Computed values

Q: What does DD-r²SCANH with spin-orbit coupling give for Ba3Pb5S8 [Pmm2]?
A: The theoretical band gap E_g is 1.7 eV.

Q: What does DFT-HSE06 give for BaO₆SnSrTi [Pmm2]?
A: The theoretical band gap E_g is 4.5 eV.